First-principles data

crystal & functional & remark & defect segregation energy with respect to bulk TaN (negative = bound) [eV] \\
\hline
diffusion of the interstitial H along the (11-22) twin boundary in WC-type TaN & RPBE & not checked against measurements & -1.44 \\